{"formula": "BiSeBr", "sg": "P3m1", "xc": "DFT (LDA)", "CBM effective mass [m₀]": 0.34}
{"formula": "InAl2NP2", "sg": "I-4m2", "xc": "hybrid DFT (HSE06)", "CBM effective mass [m₀]": 0.14}
{"formula": "K2AuBr5", "sg": "I4mm", "xc": "hybrid DFT (HSE06)", "remark": "doubtful", "CBM effective mass [m₀]": 0.59}
{"formula": "CaZnAsCl", "sg": "R-3m", "xc": "r2SCAN+D4", "CBM effective mass [m₀]": 0.16}
{"formula": "Cu2SbPS6", "sg": "Cm", "xc": "DFT (r2SCAN)", "CBM effective mass [m₀]": 1.40}
{"formula": "MgZn5S2Se4", "sg": "Cm", "xc": "DFT (r2SCAN)", "CBM effective mass [m₀]": 0.16}
{"formula": "NiPtO3", "sg": "R-3", "xc": "r2SCAN+rVV10", "remark": "not the ground state", "CBM effective mass [m₀]": 2.00}
{"formula": "Ca3SiO", "sg": "Imma", "xc": "mBJ", "CBM effective mass [m₀]": 0.14}
{"formula": "Al3B5N5P3", "sg": "Cm", "xc": "r2SCAN+D3(BJ)-ATM", "CBM effective mass [m₀]": 0.89}
{"formula": "BaGa2Se4", "sg": "Cccm", "xc": "TASK", "CBM effective mass [m₀]": 0.41}
{"formula": "ordered YInSe0.5S2.5", "sg": "Cm", "xc": "AK13", "CBM effective mass [m₀]": 0.38}
{"formula": "RbSbTe2", "sg": "R3m", "xc": "hybrid DFT (HSE06)", "CBM effective mass [m₀]": 0.16}
{"formula": "Ga4SiGeTe2", "sg": "I-4", "xc": "GLLB-SC", "remark": "doubtful", "CBM effective mass [m₀]": 0.15}
{"formula": "ordered Zn0.5Hg0.5S0.75Se0.25", "sg": "Pm", "xc": "hybrid DFT (HSE06)", "CBM effective mass [m₀]": 0.12}
{"formula": "Janus SnSSe", "case": "nanosheet, number of layers: 2", "xc": "GLLB-SC", "CBM effective mass [m₀]": 0.36}
{"formula": "Li4S3OH4", "sg": "Pm", "xc": "AK13", "remark": "doubtful", "CBM effective mass [m₀]": 0.79}
{"formula": "AlBiTaNbO8", "sg": "P2", "xc": "DFT (r2SCAN)", "CBM effective mass [m₀]": 1.63}
{"formula": "half-Heusler TiNiGe", "xc": "rVV10", "CBM effective mass [m₀]": 0.92}
{"formula": "Y2Ge3N4O3", "sg": "P-42_1m", "xc": "r2SCAN+D3(BJ)", "CBM effective mass [m₀]": 0.53}
{"formula": "HgTeSe2", "sg": "C2/m", "xc": "TPSS", "remark": "doubtful", "CBM effective mass [m₀]": 0.24}
{"formula": "AlSb", "sg": "P4_2/mnm", "measured": "AlSb (F-43m): electron mass = 0.3 m_e (mean value)", "xc": "DFT (LDA)", "CBM effective mass [m₀]": 0.22}
{"formula": "Mg2HgZnSe2S2", "sg": "C2", "xc": "SCAN+rVV10", "CBM effective mass [m₀]": 0.18}
{"formula": "RhTeCl", "sg": "C2/m", "case": "nanosheet, number of layers: 2", "xc": "rVV10", "CBM effective mass [m₀]": 0.44}
{"formula": "BaSr3O3", "sg": "R3m", "xc": "N12", "CBM effective mass [m₀]": 0.32}